{"formula": "Rh₂Al₅ intermetallic", "sg": "P6₃/mmc", "case": "(101̄1)-oriented surface, a half-occupied layer of Al termination above Al and 2 Rh", "xc": "r²SCAN", "perpendicular relaxation of the outermost aluminum atoms away from the slab's central plane [Å]": -0.07}
{"formula": "lanthanum yttrium antimonide (LaY₅Sb₆)", "sg": "C2/m", "case": "(010)-oriented surface, Y₂Sb₂ termination above LaYSb₂", "xc": "r2SCAN+rVV10", "perpendicular relaxation of the outermost yttrium atoms away from the slab's central plane [Å]": -0.23, "perpendicular relaxation of the outermost antimony atoms away from the slab's central plane [Å]": 0.13}
{"formula": "In₃Se₂S₂(201) surface", "sg": "C2/m", "case": "a half-occupied layer of In termination above Se", "xc": "r2SCAN+rVV10", "perpendicular relaxation of the outermost indium atoms away from the slab's central plane [Å]": 0.26}
{"formula": "BaIrP", "sg": "P213", "case": "(110) surface, ending in Ba over BaIrP", "xc": "r²SCAN", "perpendicular relaxation of the outermost barium atoms away from the slab's central plane [Å]": -0.13}
{"formula": "LaIn2", "sg": "Imma", "case": "(001) surface, ending in La over 2 In", "xc": "r²SCAN", "perpendicular relaxation of the outermost lanthanum atoms away from the slab's central plane [Å]": -0.25}
{"formula": "palladium germanide (Pd₁₃Ge₂)", "sg": "P1̄", "case": "(112̄)-oriented surface, Pd₁₃Ge₂ termination above Pd₁₃Ge₂", "xc": "r²SCAN", "perpendicular relaxation of the outermost germanium atoms away from the slab's central plane [Å]": -0.13}
{"formula": "CaTiF6", "sg": "Fm-3m", "case": "(100) surface, ending in F over CaTiF4", "xc": "r²SCAN", "perpendicular relaxation of the outermost fluorine atoms away from the slab's central plane [Å]": 0.02}
{"formula": "BaGaSbO₅(110) surface", "sg": "C2/c", "case": "O termination above Ba", "xc": "r²SCAN", "perpendicular relaxation of the outermost oxygen atoms away from the slab's central plane [Å]": -0.15}
{"formula": "uranium cobalt boride (UCo₄B)", "sg": "P6/mmm", "case": "(101̄2)-oriented surface, Co termination above CoB", "xc": "r²SCAN", "perpendicular relaxation of the outermost cobalt atoms away from the slab's central plane [Å]": -0.10}
{"formula": "BaLa₄Cu₄FeO₁₃(110) surface", "sg": "P4/m", "case": "a half-occupied layer of BaFeO termination above O", "xc": "r²SCAN", "perpendicular relaxation of the outermost barium atoms away from the slab's central plane [Å]": -0.33, "perpendicular relaxation of the outermost iron atoms away from the slab's central plane [Å]": -0.22, "perpendicular relaxation of the outermost oxygen atoms away from the slab's central plane [Å]": 0.69}
{"formula": "åkermanite-type Sr₂CoSi₂O₇(100) surface", "case": "O termination above Sr", "xc": "r2SCAN+U", "perpendicular relaxation of the outermost oxygen atoms away from the slab's central plane [Å]": -0.17}
{"formula": "B2 YRh(100) surface", "case": "a half-occupied layer of Rh termination above Y", "xc": "r²SCAN", "perpendicular relaxation of the outermost rhodium atoms away from the slab's central plane [Å]": -0.49}
{"formula": "nickel indium gallium fluoride (NiInGaF₆)", "sg": "P312", "case": "(0001)-oriented surface, a half-occupied layer of In termination above 3 F", "xc": "r2SCAN+U", "perpendicular relaxation of the outermost indium atoms away from the slab's central plane [Å]": -0.42}
{"formula": "titanium vanadium phosphide (TiVP)", "sg": "Pnma", "case": "(210)-oriented surface, P termination above Ti", "xc": "r²SCAN", "perpendicular relaxation of the outermost phosphorus atoms away from the slab's central plane [Å]": 0.03}
{"formula": "CsSmSiS₄(001) surface", "sg": "P2₁2₁2₁", "case": "Cs termination above S", "xc": "r2SCAN+rVV10", "perpendicular relaxation of the outermost cesium atoms away from the slab's central plane [Å]": -0.18}
{"formula": "La₄GeSb₂Se(001) surface", "sg": "P2/m", "case": "a half-occupied layer of GeSe termination above 2 La", "xc": "r2SCAN+rVV10", "perpendicular relaxation of the outermost germanium atoms away from the slab's central plane [Å]": -0.33, "perpendicular relaxation of the outermost selenium atoms away from the slab's central plane [Å]": -0.22}
{"formula": "SrAgSF", "sg": "P4/nmm", "case": "(101) surface, ending in Sr over AgF", "xc": "r²SCAN", "perpendicular relaxation of the outermost strontium atoms away from the slab's central plane [Å]": -0.24}
{"formula": "L12 VRh₃(110) surface", "case": "a half-occupied layer of Rh termination above VRh", "xc": "r²SCAN", "perpendicular relaxation of the outermost rhodium atoms away from the slab's central plane [Å]": -0.13}
{"formula": "indium tantalum oxide (InTa₃O₉)", "sg": "P2₁/m", "case": "(102)-oriented surface, 2 O termination above O", "xc": "r²SCAN", "perpendicular relaxation of the outermost oxygen atoms away from the slab's central plane [Å]": -0.45}
{"formula": "β-ZnC₂O₄(001) surface", "case": "O termination above O and C", "xc": "r²SCAN", "perpendicular relaxation of the outermost oxygen atoms away from the slab's central plane [Å]": 0.00}
{"formula": "potassium thallium oxide (KTlO₂)", "sg": "R3̄m", "case": "(101̄1)-oriented surface, a half-occupied layer of K termination above O", "xc": "r²SCAN", "perpendicular relaxation of the outermost potassium atoms away from the slab's central plane [Å]": 0.19}
{"formula": "GeTe", "sg": "Pnma", "case": "(101) surface, ending in Ge over Ge", "xc": "r2SCAN+rVV10", "perpendicular relaxation of the outermost germanium atoms away from the slab's central plane [Å]": -0.80}
{"formula": "BaSn intermetallic", "sg": "Cmcm", "case": "(010)-oriented surface, Ba termination above Sn", "xc": "r²SCAN", "perpendicular relaxation of the outermost barium atoms away from the slab's central plane [Å]": -0.06}
{"formula": "Ca2Zn3Si", "sg": "Fmmm", "case": "(111) surface, ending in 2 Zn over 2 Ca", "xc": "r²SCAN", "perpendicular relaxation of the outermost zinc atoms away from the slab's central plane [Å]": -0.21}